DFT results

monoclinic hafnium oxide, Nb$_\text{Hf}$–Ba$_\text{Hf}$ complex, charge -2, spin 1/2, about C1 symmetry, nucleus: Nb with 7 O at 1.92 to 2.38 Å, part of the defect and with the most spin
functional: r2SCAN on HSE06 geometries
Voronoi spin population of the atom: 0.728 electrons

Eu:HfO$_2$ in the non-polar Pbcn phase, with Eu on 6.25% of cation sites and compensating V_O on 1.56% of O sites, no applied stress, one SQS realization with cell contents Hf$_{30}$Eu$_2$O$_{63}$
functional: PBEsol
remark: not checked against measurements; 4f levels left out
calculated bandgap energy (counting any defect levels): 3.50 eV

the second transition state in the aqueous cleavage of the Si-O bond of Si(OH)3-OH by F⁻, 2 further explicit waters, etchant at 1 mol/L, associative path; at this point: Si-O breaks and H transfer
functional: ωB97M-V/SMD//B3LYP-D4
Si(central)–O(leaving) Wiberg index: 0.17
IAO partial charge of the central Si: 1.95 e
charge of the departing O atom in the intrinsic atomic orbital basis: -0.92 e

V-substituted beta-Ga$_2$O$_3$ (C2/m, Ga-site fraction 1.67%, dopant concentration 6.3×10²⁰ cm⁻³), neutral dopants periodically arranged on sites with 6-fold oxygen coordination, undoped lattice constants from r2SCAN, SOC omitted
functional: r2SCAN
remark: not checked against measurements
zone-folding-corrected conduction-band group velocity relative to the undoped band's, at the Fermi level that one electron per dopant would give: 0.98
conduction-band unfolding weight at the nominal Fermi energy for one electron per impurity: 98 %
vanadium admixture in the conduction band at the level reached if each dopant gave one electron: 1.2 %
replaced-atom character of the undoped conduction band at the energy corresponding to a filling of one electron per dopant: 0.9 %

BiSbTe$_3$ [P2/m], Cr$_\text{i}$, alloy with an ordered atomic arrangement
functional: r2SCAN+rVV10
shortest Cr–Te separation, defect charge +2: 2.85 Å
shortest Cr–Te separation, defect charge +1: 2.88 Å

clean Mo(110) surface, surface Mo atom (bonded to H and 10 Mo; level with the adsorbate-free surface's top heavy atom; one of 4 alike) beside reacted SiH3(NMe2) (split into C2H6NSi (on Mo) and 3 × H (on Mo)), coverage 0.89 × 10¹⁴ cm⁻²
functional: r2SCAN ΔSCF on r2SCAN+rVV10 geometries
remark: its lab check passed, but had no case like this; other products may be lower
E$_B$(Mo 3d5/2) (E$_F$ = 0, calibrated to one experimental line): 227.73 eV
Mo 3d5/2 binding energy shift relative to the substrate peak: -0.17 eV
initial-state contribution to the substrate-referenced molybdenum 3d5/2 binding-energy shift: -0.05 eV
core-hole screening contribution to the Mo 3d5/2 BE shift relative to the substrate signal: -0.12 eV

clean Al(111) surface, band of the skeletal bend at C bonded to three C and Ru (the lower in wavenumber of 2 such; 2 modes per cell) at the reacting site after the step Ru(dmbd)(CO)3 → Ru(dmbd)(CO)2* + CO* (dmbd = 2,3-dimethylbutadiene), 1.1 nm² per periodic cell
functional: r2SCAN+rVV10
remark: not checked against measurements; the product may have lower forms
IR intensity per cell with the field normal to the surface: 1.4 km/mol

Ru(acac)2(CO)2 adsorbed on Ru(10-15) precovered with 1.2 acac per nm², 1.69 nm² cell, acac: acetylacetonate
functional: optB88-vdW//rev-vdW-DF2
remark: the same calculation in rev-vdW-DF2 missed its lab check on clean surfaces
E$_{ad}$ (negative = bound): -3.00 eV